DFT results

Q: What does DD-RSH-CAM give for BaTeS3 (space group Pnma)?
A: The computed fundamental gap at the DD-RSH-CAM level is 3.13 eV.

Task: estimate the DFT-r2SCAN result for rhombohedral BaLaMgRuO₆ (space group #146).
Answer: density ρ 6.52 g/cm^3, E_hull (compound itself excluded from the hull) 15 meV per atom and E_coh 5.75 eV/atom

Q: What does DFT-r2SCAN give for tetragonal Ho₅Ni₂Bi (space group #140)?
A: The density ρ is 9.88 g/cm^3, the E_hull (compound itself excluded from the hull) is 17 meV per atom and the density of states at the Fermi energy is 0.79 per eV per atom.

Task: estimate the DFT-HSE06 result for cubic ErAlF₆ (space group #225) (remark: 4f levels left out).
Answer: computed bandgap energy 9.6 eV

Task: estimate the an optimally tuned hybrid (PBE-based, with a spin-orbit correction) result for wolframite InTaO4 (space group P2/c).
Answer: offset of the lowest direct gap above the band gap, calculated with the optimally tuned hybrid 0.18 eV

Q: What does DFT-r2SCAN give for Ti2AlSi3 (space group Amm2)?
A: The atomic volume is 15 A^3/atom.

Task: estimate the DFT-r2SCAN result for tetragonal GaAl₈ (space group #139).
Answer: contribution of {001} to the surface area of the equilibrium crystal shape (ECS) 5 %

Task: estimate the the study of doping limits (r2SCAN, against HSE06's band edges) result for monoclinic KLaGeS₄ (space group #4).
Answer: depth of the n-type pinning level below the bottom of the conduction band 0.96 eV

Task: estimate the r2SCAN+rVV10 result for a (111)-oriented tetragonal CdBeSe₂ surface (space group #115).
Answer: γ_surf 0.6 J/m²

Task: estimate the r2SCAN+rVV10 result for the (110) surface of Hf6Zr3N (space group Cmc21).
Answer: workfunction 3.7 eV

Q: What does DFT-r2SCAN give for hexagonal AcN (space group #186)?
A: The rigidity modulus is 18 GPa and the elastic modulus (E) is 50 GPa.

Task: estimate the DFT-r2SCAN result for orthorhombic MnFeB₂ (space group #38).
Answer: density ρ 6.62 g/cm^3, E_hull (compound itself excluded from the hull) -13 meV per atom, E_coh 5.46 eV/atom and density of states at the Fermi energy 0.35 per eV per atom